Calculated properties

## amorphous In-Ga-Zn-O (In:Ga:Zn = 1:1:4), Zn atom (bonded to 4 O; 3.64 Å from the defect) at an O vacancy with one H 3.0 Å away (charge -1; as H on metal; the missing O was bonded to 1 In and 2 Zn; the metals nearest to the vacant site are In at 1.5 Å, Zn at 1.7 Å, Zn at 2.6 Å, Ga at 3.1 Å and Zn at 3.1 Å)
HSE06 on r2SCAN geometries results
remark: such values missed their lab check; a learned potential made the glass; metals trap two of the electrons, and in HSE06 such forms are almost never as stable as charge +1
C_Q(⁶⁷Zn): 24.7 MHz

## amorphous oxide of In and Ga in the atomic ratio 1:1, O atom (bonded to 1 In and 2 Ga; 3.32 Å from the defect) at an O vacancy (charge +2; the missing O was bonded to 2 In and 1 Ga; nearest metals In at 2.3 Å, In at 2.4 Å, Ga at 3.3 Å, In at 3.4 Å and In at 3.6 Å)
r2SCAN meta-GGA results
remark: not checked against measurements; a learned potential made the glass; without the cell's charged background, about 0.2 eV higher per unit of positive charge; with the core hole its sign may differ
initial-state O 1s core-level shift (CLS) from the mean O binding energy in the defect-free film: 0.60 eV
initial-state O 1s core-level binding energy shift relative to the same atom in the defect-free structure: 0.24 eV

## Si dangling bond (backed by three C) with added OH near the interface of Al2O3 on 4H-SiC(0001), at a depth of 0.9 Å in 4H-SiC, measured from interface 1 between its Si face (0001) and Al2O3
r2SCAN meta-GGA results
remark: one site in one model; the site was built around H, so may be tight; a lower structure may be missing; its depth differs with its charge; not checked against measurements
passivation reaction energy (negative if exothermic) exchanging atoms with O2 molecules and H2 molecules (Fermi level at mid-gap of 4H-SiC): -5.45 eV
reaction energy for defect + H2O → passivated defect + 1/2 H2 (negative if exothermic), Fermi level at midgap of 4H-SiC: -2.96 eV

## H2O adsorbed on Mo(321) precovered with 1.2 PhEt per nm², 1.67 nm² cell, PhEt: ethylbenzene
optB88-vdW//rev-vdW-DF2 results
remark: the same calculation in rev-vdW-DF2 missed its lab check on clean surfaces
Ead (negative = bound): -0.85 eV